{"compound": "pseudomorphic Pd overlayer on Mo(100)", "system": "3 monolayers", "method": "r2SCAN+rVV10", "remark": "the slab's magnetism may be an artefact", "work function (WF) [eV]": 4.78, "shortest interfacial bond length to substrate Mo [Å]": 2.66, "Bader charge per atom in the first layer [e]": -0.41, "magnitude of the Hirshfeld spin population N↑ − N↓ per atom in the top layer [Bohr magnetons]": 0.01, "εd − EF (top layer) [eV]": -1.56}
{"compound": "gaseous Cu(hfac)2(SMe2)", "system": "hfac: hexafluoroacetylacetonato", "method": "PBE0-D3(BJ)", "dipole moment of the molecule, μ [D]": 2.80, "energy of the highest occupied molecular orbital [eV]": -7.11, "calculated HOMO–LUMO gap [eV]": 3.99, "ZPE [kJ mol⁻¹]": 557.9, "standard molar entropy S°_m(298 K) [J/(mol K)]": 849, "harmonic IR peak position of the most intense band [1/cm]": 1240}
{"compound": "gaseous Sn(O2CH)", "system": "name: (formato)tin", "method": "ωB97M-V//ωB97X-D3(BJ)", "Sn 5p character of the excess-electron orbital in the rearranged anion [%]": 97, "excess-electron orbital RMS radius, rearranged anion [Å]": 2.1}
{"compound": "reaction RhCp(CO)2* → RhCp(CO)* + CO* on Rh(111) precovered with 1.9 (Cp) per nm²", "system": "1.57 nm² cell", "method": "harmonic transition-state theory on optB88-vdW//rev-vdW-DF2", "remark": "the same calculation in rev-vdW-DF2 missed its lab check on clean surfaces' barriers; may be too fast, as any rise to the separated fragments isn't counted", "log10(k1/s⁻¹), forward step, T = 200 °C": 11.8, "log10(k1/s⁻¹), forward step, T = 300 °C": 12.0, "log10(k1/s⁻¹), forward step, T = 400 °C": 12.2, "decadic logarithm of the reactive sticking coefficient at 300 °C in the absence of blocking by the layer": 0.0}
{"compound": "HfO₂ glass", "system": "reaction Hf-O + H2O → Hf-OH + H-O of one molecule with one Hf-O bond, at one 2.08 Å bond picked for a low transition state, with the attacked Hf bonded to 6 O, and the leaving O to 3 Hf at angles of 106° and 147° to the bond", "method": "PBE0-D3(BJ) on r2SCAN+rVV10 geometries", "remark": "the same calculation in r2SCAN+rVV10 missed its lab check on reaction energies; a learned potential made the glass; other bonds change too; the search is unsure in glasses with a metal; the attacked bond doesn't fully break", "energy change on reaction, starting from the free gas and the gas-free glass (negative when favoured) [eV]": -0.80}
{"compound": "amorphous InGaZnO4", "system": "H atom (neighbours Ga at 1.58 Å (which has 3 O), In at 2.43 Å (4 O); nearest O at 2.61 and 2.83 Å) at an O vacancy holding one H (charge +1; as H on metal; the missing O was bonded to 1 In, 1 Ga and 1 Zn; nearest metals Ga at 1.8 Å, Zn at 2.1 Å, In at 2.4 Å, Zn at 3.0 Å and Ga at 3.5 Å)", "method": "HSE06 on r2SCAN geometries", "remark": "such values missed their lab check, which had only other elements; a learned potential made the glass; includes a lasting rearrangement of the glass", "C_Q(²H) [MHz]": 0.069, "asymmetry parameter η of the electric field gradient tensor": 0.10}
{"compound": "isolated neutral He–Ca diatomic system", "system": "lowest electronic state found, head-on collision, by centre-of-mass energy", "method": "scalar-relativistic r2SCAN", "remark": "not checked against measurements", "distance of closest approach r0 at E = 1 eV [Å]": 1.854, "distance of closest approach r0 at E = 3 eV [Å]": 1.491, "distance of closest approach r0 at E = 10 eV [Å]": 1.164, "distance of closest approach r0 at E = 30 eV [Å]": 0.856, "distance of closest approach r0 at E = 100 eV [Å]": 0.557, "distance of closest approach r0 at E = 300 eV [Å]": 0.3665}
{"compound": "dissociative attachment process e + FeF(CO)₂ → F⁻ + Fe(CO)₂ in the gas phase", "method": "PBE0-D3(BJ)//ωB97X-D3(BJ)", "remark": "not checked against measurements; the double hybrid and the other functionals disagree; a ground state's spin is unsure", "thermodynamic threshold energy at 0 K [eV]": 1.79}
{"compound": "gas-phase formation of Pt(SiHCl₂)Cl(CO)₂ and HCl from PtCl₂(CO)₂ and SiH₂Cl₂ by silylation", "method": "CCSD(T)//ωB97X-D3(BJ)", "remark": "not checked against measurements; a lower saddle may exist; its basis overbinds saddles with such heavy atoms, so the barrier is probably too low", "H(TS) − ΣH(isolated starting reactants) at 298 K for step 1 of 2 on the singlet path [kJ mol⁻¹]": 116.4}
{"compound": "substitutional F at a site 0.7 Å below the Ru(10-10) surface", "system": "F relaxes off the site", "method": "RPBE on rescaled rev-vdW-DF2 geometries", "remark": "the same calculation in rev-vdW-DF2 missed its lab check on pure metals; metastable, as the impurity lies lower away from the site", "formation energy of substitutional F on the Ru site relative to HF(g) − 1/2 H₂(g) and Ru(s) [eV]": 1.23, "solute segregation energy (zero at the corresponding site 4.6 Å deep, negative where this site is more stable) [eV]": -3.42}
{"compound": "α-quartz SiO2(10-10) with 7.6 vicinal silanols per nm²", "system": "surface O atom (bonded to 2 Si; 1.1 Å below the surface's top heavy atom; one of 5 alike)", "method": "PBEsol ΔSCF on r2SCAN+rVV10 geometries", "remark": "its lab check passed, but had no case like this", "O 1s BE (vs. E_vac, one-point calibration to experiment) [eV]": 538.23, "O 1s BE shift from the substrate signal [eV]": 0.15}
{"compound": "clean (111) surface of copper", "system": "tetrakis(dimethylamido)hafnium adsorbed on a full inhibitor layer of hexanethiol (bound by HexSH → C6H13S* + ½ H2; 6.1 per nm²), less one molecule per cell,, 1.48 nm² cell", "method": "r2SCAN+rVV10", "remark": "not checked against measurements", "molecular adsorption energy (negative if bound) [eV]": -0.57}
{"compound": "Si0.5Ge0.5(100)-(2×1), with one Cl on each dimer atom, after adsorbing 13.1 O per nm²", "system": "1.23 nm² cell", "method": "r2SCAN+rVV10", "remark": "a rebuilt layer, which a real surface needn't reach; one random arrangement of the alloy", "mean Bader charge before modification of surface Ge bonded to 2 O of the added atoms [e]": -0.11, "mean net atomic charge (Bader) after modification, surface Ge with 2 added O neighbours [e]": 1.21, "starting mean length of the surviving Ge–Ge back bonds at surface Ge to which 2 added O will be bonded [Å]": 2.440, "average length of the unbroken Ge–Ge back bonds after surface modification, for surface Ge atoms with 2 added O attached [Å]": 2.473}
{"compound": "2H-AlN", "system": "vacancy–carbon defect pair (V_Al–C_N), in its lowest form at each charge", "method": "DFT-HSE06", "remark": "the pair may not be bound; not checked against measurements", "lowest principal value of the force dipole tensor at defect charge q = -3, Fermi level at the top of the valence band (positive when it dilates the crystal) [eV]": -7.9, "middle eigenvalue of the elastic dipole tensor, charge state -3, EF at the valence band maximum (positive for lattice expansion) [eV]": 23.0, "most positive principal value of the elastic dipole tensor for charge state -3, Fermi level pinned at the VBM (positive for an expansive defect) [eV]": 27.9}
{"compound": "O-atom loss on electron ionization of gaseous PO₂(OH) (products: PO(OH)⁺ + O + 2 e⁻)", "method": "CCSD(T)//ωB97X-D3(BJ)", "remark": "not checked against measurements", "thermodynamic threshold energy at 0 K [eV]": 15.90}
{"compound": "4H-SiC", "system": "copper atom occupying a silicon lattice site (Cu_Si), on the hexagonal site of Si, net spin 2 μB at charge +1 and 3 μB at charge 0", "method": "DFT-r2SCAN", "remark": "the spin is unsure; one charge would lose its carrier to a band; such values missed their lab check", "FWHM at 0 K of the luminescence from electron capture by a centre of charge +1 [eV]": 0.28}
{"compound": "amorphous In-Ga-Zn oxide (In:Ga:Zn = 4:2:3)", "system": "O atom (bonded to 1 In, 1 Ga and 1 Zn; 3.19 Å from the defect) at an O vacancy (charge 0; the missing O was bonded to 3 In and 1 Zn; nearest metals In at 1.9 Å, In at 2.2 Å, Zn at 2.3 Å, In at 2.3 Å and Zn at 3.2 Å)", "method": "DFT-r2SCAN", "remark": "not checked against measurements; a learned potential made the glass; it may ionize in a larger cell; with the core hole its sign may differ", "ΔEB(O 1s, initial state) with respect to the pristine-film O average [eV]": 0.19, "initial-state contribution to the O 1s binding energy shift, referenced to the same atom with no defect present [eV]": 0.08}
{"compound": "Cu single atom on defective free-standing 1H-WSe₂ monolayer with a seven-atom vacancy (1 W + its 6 Se neighbours)", "system": "where it lands, in a periodic sheet of 74 atoms", "method": "HSE06+rVV10 on r2SCAN+rVV10 geometries", "E_HOMO − E_vac (atom side) [eV]": -5.49, "lowest unoccupied eigenvalue aligned to the electrostatic vacuum potential on the atom's side [eV]": -5.06}
{"compound": "gaseous CF3OCH3", "system": "name: methyl trifluoromethyl ether", "method": "binary-encounter-Bethe (BEB) theory on Hartree-Fock orbitals with an ωB97M-V threshold", "remark": "not checked against measurements", "electron energy at the peak of the ionisation cross section [eV]": 112}
{"compound": "the gas-phase oxidative addition Ru(dmbd)(CO)2 + CH3OH → RuH(CH3O)(dmbd)(CO)2", "system": "dmbd: 2,3-dimethylbutadiene", "method": "transition-state theory with Eckart tunneling on ωB97M-V//ωB97X-D3(BJ)", "remark": "this method missed its lab check on rates; part of the path wasn't followed, so the barrier may be higher; may be far slower at low pressure", "log10(k∞/k_coll) at 100 °C": -16.8, "log10(k∞/k_coll) at 200 °C": -14.6, "log10(k∞/k_coll) at 300 °C": -13.0, "log10(k∞/k_coll) at 400 °C": -11.9}
{"compound": "InF3(01-12)", "system": "reaction In(HCOO)2* + F* + HCOOH(g) → In(HCOO)3* + HF(g) at a top In atom (originally bonded to 6 F), 1.17 nm² cell", "method": "ωB97M-V//r2SCAN+rVV10", "remark": "not checked against measurements; a state may be metastable", "reaction energy of ligand uptake [eV]": 0.10}
{"compound": "orthorhombic (Pca2_1) Hf₀.₅Zr₀.₅O₂(001) ferroelectric capacitor with W(110) electrodes at zero bias", "system": "8 cation planes thick, ordered alloy, bcc W strained to fit the film, abrupt single-domain model, polarization counted from cubic fluorite, with W in place of all the outermost cations and 1 O added for each outermost cation at its top interface, polarized toward the top interface", "method": "PBEsol on r2SCAN+rVV10 geometries", "remark": "the same calculation in HSE06 missed its lab check", "electron Schottky barrier height with polarization pointing away from the interface [eV]": 1.32, "φBn at the interface where P points from the film into the electrode [eV]": 1.15, "depth of the valence-band maximum below the electrode Fermi level (P away from the interface) [eV]": 2.72, "Φp (P pointing toward the interface) [eV]": 2.89}
{"compound": "elementary step CHCHCH* + * → C₂H₂* + CH* on Ni(111)", "method": "rev-vdW-DF2", "remark": "the saddle has no imaginary mode on a rigid slab; the barrier may be too low, as DFT didn't follow the whole path", "r‡(C–C), breaking bond [Å]": 1.98, "Bader charge on the adsorbate in the transition state (net) [e]": -0.85, "change in forward activation energy on including zero-point energy [eV]": -0.06}
{"compound": "gas-phase dissociation GaMe(OH) → Ga(OH) + CH3", "method": "B2GP-PLYP-D3(BJ)//ωB97X-D3(BJ)", "remark": "not checked against measurements", "bond cleavage energy at 0 K [eV]": 0.87}